r2SCAN+rVV10 run on clean wurtzite ZnO(10-10), surface O atom (bonded to 3 Zn; level with the surface's top heavy atom; one of 8 alike) finished: minimum O–Zn bond length = 1.84 Å, d_max(O–Zn) = 1.91 Å